{"formula": "Be3Si6H8F6", "sg": "C2", "xc": "r²SCAN", "calculated Kane energy at the minimum direct band gap [eV]": 0.03}
{"formula": "nickel(II) bromate", "sg": "P21", "xc": "r2SCAN+U", "G-modulus [GPa]": 20, "tensile modulus [GPa]": 49}
{"formula": "Cu2ZnTi2Ta2O12", "sg": "Pnnn", "xc": "r2SCAN+U", "density [g/cm^3]": 6.74, "energy above the convex hull of competing phases [meV atom⁻¹]": 26}
{"formula": "Cs3CuGeTe4", "sg": "P212121", "xc": "r²SCAN", "ΔEf [eV/atom]": -0.77}
{"formula": "LiCaPbInSe4", "sg": "Imma", "xc": "r²SCAN", "density [g/cm^3]": 5.74, "energy above the convex hull of competing phases [meV atom⁻¹]": 89, "E_coh per atom [eV/atom]": 3.56}
{"formula": "TiSnO4", "sg": "Pmma", "xc": "r2SCAN+U", "calculated smallest direct band-gap energy Eg,dir [eV]": 2.77}
{"formula": "NaIn3S5", "sg": "Pbam", "xc": "r²SCAN", "incompressibility [GPa]": 57}
{"formula": "LiC8", "sg": "P6/mmm", "xc": "r²SCAN", "ΔEf [eV/atom]": -0.02}